Calculated properties

When an In atom (neighbours O at 2.10, 2.16, 2.16, 2.22, 2.30 and 2.56 Å; nearest metal Zn at 3.06 Å; 4.36 Å from the defect) at interstitial H (charge 0; as H on metal; nearest metals Zn at 1.7 Å, In at 2.4 Å, Zn at 2.8 Å, In at 2.9 Å and Zn at 3.1 Å) in amorphous InZnO_x (In/Zn = 1/2) is calculated with LAK on r2SCAN geometries (remark: a learned potential made the glass; the structure isn't a minimum in HSE06; the isotropic part lacks core polarization; this form is never the stable one in HSE06), the ¹¹⁵In Fermi contact hyperfine coupling is -66.4 MHz, the smallest-magnitude eigenvalue of the In-115 hyperfine matrix is -64.0 MHz, the ¹¹⁵In hyperfine coupling tensor principal component (intermediate in magnitude) is -67.3 MHz and the principal ¹¹⁵In hyperfine coupling constant of greatest magnitude is -68.0 MHz.
When cleavage fracture along a (111) sheet of H_i defects in silicon (Fd$\bar{3}$m) (7.8 H atoms/nm² (1 per primitive in-plane cell), charge-neutral supercell, cleaved between atomic layers 2.36 Å apart) is calculated with DFT-r2SCAN (remark: not checked against measurements; the guests' form in the crystal is probably only metastable), the change in the work of rigid separation from the pure host value, per hydrogen atom is -2.13 eV, the ideal cleavage strength (rigid separation) is 7.15 GPa and the relative change in peak traction with respect to the pure crystal is -67.9 %.
We ran r2SCAN-D4//ωB97X-D3(BJ) on the gas-phase dissociative ionization e⁻ + HfF2Cl → HfF2⁺ + Cl + 2 e⁻ (remark: not checked against measurements) and found that its minimum energy thermochemically required for the reaction at 0 K is 12.85 eV.
When the fcc Ag(111) / hcp Ru(0001) junction (listed from the bottom up, matched at 12:13 surface cells, strained by up to 1.6%, each crystal's close-packed rows turned from the last one's by 16°) is calculated with DFT-r2SCAN (remark: this method missed its lab check; an idealized interface), the W$_{ad}$ (Ru on Ag) is 2.43 J m-2.